Simulation summary

DFT (PBEsol) predicts that ordered Sn0.25Ge0.125Si0.625 (Pm, #6) ((100) biaxial strain, ε = +4.5%) has an atomic volume of 25.6 Å³ per atom.
MACE-MPA-0 (machine-learned potential) gives ordered Sn0.625Si0.375 (P3m1, #156) ((0001) biaxial strain, ε = -1.5%) an atomic volume of 28.9 Å³ per atom.